Simulation summary

compound & space group & method & result \\
\hline
Sr2MnRh4Ge3 & P-4m2, No. 115 & r2SCAN & Sr-site Vzz 0.93 ×10²¹ V/m²; electric field gradient asymmetry η at the strontium nucleus 0.81; absolute value of the nuclear quadrupole coupling constant of strontium 6.88 MHz; frequency of the uppermost Sr NQR line 1.08 MHz; Mn-site Vzz 2.04 ×10²¹ V/m²; electric field gradient asymmetry η at the manganese nucleus 0.00 \\
La2Rh4Ge3Sb & P-4m2 & r2SCAN & La-site Vzz 4.54 ×10²¹ V/m²; electric field gradient asymmetry η at the lanthanum nucleus 0.17; absolute value of the nuclear quadrupole coupling constant of lanthanum 22.6 MHz; frequency of the uppermost La NQR line 4.83 MHz; Sb-site Vzz -16.8 ×10²¹ V/m²; electric field gradient asymmetry η at the antimony nucleus 0.00 \\
LaAuSnTe3 & Cmcm & r²SCAN+rVV10 & La-site Vzz -5.30 ×10²¹ V/m²; electric field gradient asymmetry η at the lanthanum nucleus 0.27; absolute value of the nuclear quadrupole coupling constant of lanthanum 26.4 MHz; frequency of the uppermost La NQR line 5.61 MHz; Sn-site Vzz 4.78 ×10²¹ V/m²; electric field gradient asymmetry η at the tin nucleus 0.75 \\
CaIr2Zn9 & I41/amd, No. 141 & r2SCAN & Ca-site Vzz 0.19 ×10²¹ V/m²; electric field gradient asymmetry η at the calcium nucleus 0.00; absolute value of the nuclear quadrupole coupling constant of calcium 0.189 MHz; frequency of the uppermost Ca NQR line 0.040 MHz \\
LaNi2GeN & Cmcm, No. 63 & r2SCAN & La-site Vzz 13.8 ×10²¹ V/m²; electric field gradient asymmetry η at the lanthanum nucleus 0.50; absolute value of the nuclear quadrupole coupling constant of lanthanum 68.9 MHz; frequency of the uppermost La NQR line 14.4 MHz; Ni-site Vzz -2.11 ×10²¹ V/m²; electric field gradient asymmetry η at the nickel nucleus 0.12 \\
FeCo5Zn2B2 & P4/mbm, No. 127 & r2SCAN & Fe-site Vzz -2.52 ×10²¹ V/m²; electric field gradient asymmetry η at the iron nucleus 0.92; Zn-site Vzz -0.88 ×10²¹ V/m²; electric field gradient asymmetry η at the zinc nucleus 0.59; absolute value of the nuclear quadrupole coupling constant of zinc 2.58 MHz; frequency of the uppermost Zn NQR line 0.732 MHz \\
Ge2Se3 & R-3m, No. 166 & r²SCAN+rVV10 & Ge-site Vzz -0.11 ×10²¹ V/m²; electric field gradient asymmetry η at the germanium nucleus 0.00; absolute value of the nuclear quadrupole coupling constant of germanium 0.513 MHz; frequency of the uppermost Ge NQR line 0.086 MHz \\
Sc5RhAu4 & P4/mmm, No. 123 & r2SCAN & Rh-site Vzz -0.89 ×10²¹ V/m²; electric field gradient asymmetry η at the rhodium nucleus 0.00 \\
Ta6MnFe & I4/mmm, No. 139 & r2SCAN & Mn-site Vzz -3.80 ×10²¹ V/m²; electric field gradient asymmetry η at the manganese nucleus 0.00; absolute value of the nuclear quadrupole coupling constant of manganese 30.3 MHz; frequency of the uppermost Mn NQR line 9.09 MHz; Fe-site Vzz -3.21 ×10²¹ V/m²; electric field gradient asymmetry η at the iron nucleus 0.00 \\
C15H17N3O3S & P-1, No. 2 & r²SCAN+rVV10 & S-site Vzz 20.6 ×10²¹ V/m²; electric field gradient asymmetry η at the sulfur nucleus 0.64; absolute value of the nuclear quadrupole coupling constant of sulfur 34.6 MHz; frequency of the uppermost S NQR line 18.4 MHz \\
SrCa3Mn3TiO12 & Amm2, No. 38 & r²SCAN+U & Sr-site Vzz 0.41 ×10²¹ V/m²; electric field gradient asymmetry η at the strontium nucleus 0.94; absolute value of the nuclear quadrupole coupling constant of strontium 3.05 MHz; frequency of the uppermost Sr NQR line 0.470 MHz; Ti-site Vzz -3.82 ×10²¹ V/m²; electric field gradient asymmetry η at the titanium nucleus 0.06 \\
YNi2GaSi & P4/nmm, No. 129 & r2SCAN & Si-site Vzz -0.42 ×10²¹ V/m²; electric field gradient asymmetry η at the silicon nucleus 0.00 \\
Au4GaSn & C2/m & r2SCAN & Ga-site Vzz -10.2 ×10²¹ V/m²; electric field gradient asymmetry η at the gallium nucleus 0.60; absolute value of the nuclear quadrupole coupling constant of gallium 42.2 MHz; frequency of the uppermost Ga NQR line 22.3 MHz; Sn-site Vzz -17.7 ×10²¹ V/m²; electric field gradient asymmetry η at the tin nucleus 0.33 \\
Pd8Ag2Al & C2/m, No. 12 & r2SCAN & Ag-site Vzz -1.05 ×10²¹ V/m²; electric field gradient asymmetry η at the silver nucleus 0.27; Al-site Vzz -0.49 ×10²¹ V/m²; electric field gradient asymmetry η at the aluminum nucleus 0.41; absolute value of the nuclear quadrupole coupling constant of aluminum 1.75 MHz; frequency of the uppermost Al NQR line 0.508 MHz \\
Mo3SnN & Pm-3m, No. 221 & r2SCAN & Mo-site Vzz -15.5 ×10²¹ V/m²; electric field gradient asymmetry η at the molybdenum nucleus 0.00; absolute value of the nuclear quadrupole coupling constant of molybdenum 8.25 MHz; frequency of the uppermost Mo NQR line 2.48 MHz; Sn-site Vzz 0.00 ×10²¹ V/m²; N-site Vzz 0.00 ×10²¹ V/m² \\
Ba2CaIn3Sn4 & P-4m2, No. 115 & r2SCAN & Ba-site Vzz -2.75 ×10²¹ V/m²; electric field gradient asymmetry η at the barium nucleus 0.74; absolute value of the nuclear quadrupole coupling constant of barium 15.7 MHz; frequency of the uppermost Ba NQR line 8.54 MHz; Ca-site Vzz -1.31 ×10²¹ V/m²; electric field gradient asymmetry η at the calcium nucleus 0.00 \\
La5PdGa4 & P4/mmm, No. 123 & r2SCAN & Pd-site Vzz -3.49 ×10²¹ V/m²; electric field gradient asymmetry η at the palladium nucleus 0.00; absolute value of the nuclear quadrupole coupling constant of palladium 55.6 MHz; frequency of the uppermost Pd NQR line 16.7 MHz \\
Ba2MgAg3In4 & P-4m2, No. 115 & r2SCAN & Ba-site Vzz 3.77 ×10²¹ V/m²; electric field gradient asymmetry η at the barium nucleus 0.17; absolute value of the nuclear quadrupole coupling constant of barium 21.5 MHz; frequency of the uppermost Ba NQR line 10.8 MHz; Mg-site Vzz -0.51 ×10²¹ V/m²; electric field gradient asymmetry η at the magnesium nucleus 0.00 \\
YMgAl4 & Immm, No. 71 & r2SCAN & Al-site Vzz 1.85 ×10²¹ V/m²; electric field gradient asymmetry η at the aluminum nucleus 0.35; absolute value of the nuclear quadrupole coupling constant of aluminum 6.54 MHz; frequency of the uppermost Al NQR line 1.92 MHz \\
Ba2Cu3ZnGe4 & P-4m2, No. 115 & r2SCAN & Ba-site Vzz 4.01 ×10²¹ V/m²; electric field gradient asymmetry η at the barium nucleus 0.58; absolute value of the nuclear quadrupole coupling constant of barium 22.9 MHz; frequency of the uppermost Ba NQR line 12.1 MHz; Zn-site Vzz -1.12 ×10²¹ V/m²; electric field gradient asymmetry η at the zinc nucleus 0.00 \\
CsLiPbBr4 & P21/m, No. 11 & r²SCAN+rVV10 & Cs-site Vzz -5.19 ×10²¹ V/m²; electric field gradient asymmetry η at the cesium nucleus 0.54; absolute value of the nuclear quadrupole coupling constant of cesium 0.431 MHz; frequency of the uppermost Cs NQR line 0.089 MHz; Li-site Vzz -0.027 ×10²¹ V/m²; electric field gradient asymmetry η at the lithium nucleus 0.22 \\
C5H4N4O & P21/c, No. 14 & r²SCAN+rVV10 & O-site Vzz 25.6 ×10²¹ V/m²; electric field gradient asymmetry η at the oxygen nucleus 0.61; absolute value of the nuclear quadrupole coupling constant of oxygen 15.8 MHz; frequency of the uppermost O NQR line 4.46 MHz \\
SrRhNpO6 & P-31c, No. 163 & r2SCAN & Sr-site Vzz -7.31 ×10²¹ V/m²; electric field gradient asymmetry η at the strontium nucleus 0.00; absolute value of the nuclear quadrupole coupling constant of strontium 53.9 MHz; frequency of the uppermost Sr NQR line 8.98 MHz; Rh-site Vzz -3.96 ×10²¹ V/m²; electric field gradient asymmetry η at the rhodium nucleus 0.00 \\
Sc2Ta4C3P3 & C2/c, No. 15 & r2SCAN & Sc-site Vzz -1.60 ×10²¹ V/m²; electric field gradient asymmetry η at the scandium nucleus 0.43; absolute value of the nuclear quadrupole coupling constant of scandium 8.51 MHz; frequency of the uppermost Sc NQR line 1.79 MHz \\
ScCr2Pd9 & P4/mmm & r2SCAN & Sc-site Vzz -0.11 ×10²¹ V/m²; electric field gradient asymmetry η at the scandium nucleus 0.00; absolute value of the nuclear quadrupole coupling constant of scandium 0.598 MHz; frequency of the uppermost Sc NQR line 0.128 MHz \\
BaMg2Zn2 & I4/mmm, No. 139 & r2SCAN & Ba-site Vzz 2.76 ×10²¹ V/m²; electric field gradient asymmetry η at the barium nucleus 0.00; absolute value of the nuclear quadrupole coupling constant of barium 15.7 MHz; frequency of the uppermost Ba NQR line 7.87 MHz; Mg-site Vzz -0.55 ×10²¹ V/m²; electric field gradient asymmetry η at the magnesium nucleus 0.00 \\
Fr2AmCl6 & I4/mmm, No. 139 & r²SCAN+rVV10 & Fr-site Vzz 1.39 ×10²¹ V/m²; electric field gradient asymmetry η at the francium nucleus 0.02 \\
CuV3O8 & Cm, No. 8 & r2SCAN & Cu-site Vzz 2.52 ×10²¹ V/m²; electric field gradient asymmetry η at the copper nucleus 0.32; absolute value of the nuclear quadrupole coupling constant of copper 13.4 MHz; frequency of the uppermost Cu NQR line 6.81 MHz \\
Ba2Ag6InAl & C2/m, No. 12 & r2SCAN & Ba-site Vzz 4.94 ×10²¹ V/m²; electric field gradient asymmetry η at the barium nucleus 0.47; absolute value of the nuclear quadrupole coupling constant of barium 28.2 MHz; frequency of the uppermost Ba NQR line 14.6 MHz; In-site Vzz 8.37 ×10²¹ V/m²; electric field gradient asymmetry η at the indium nucleus 0.03 \\
C18H11O7PRe2 & P-1 & r²SCAN+rVV10 & P-site Vzz -7.60 ×10²¹ V/m²; electric field gradient asymmetry η at the phosphorus nucleus 0.34 \\
Ag5CuCl8 & I-4, No. 82 & r²SCAN+U+rVV10 & Cu-site Vzz -12.4 ×10²¹ V/m²; electric field gradient asymmetry η at the copper nucleus 0.00; absolute value of the nuclear quadrupole coupling constant of copper 66.0 MHz; frequency of the uppermost Cu NQR line 33.0 MHz \\
RbTl2Ni2F7 & I4/mmm, No. 139 & r²SCAN+U & Rb-site Vzz 0.133 ×10²¹ V/m²; electric field gradient asymmetry η at the rubidium nucleus 0.00; absolute value of the nuclear quadrupole coupling constant of rubidium 0.430 MHz; frequency of the uppermost Rb NQR line 0.215 MHz; Tl-site Vzz 2.26 ×10²¹ V/m²; electric field gradient asymmetry η at the thallium nucleus 0.00 \\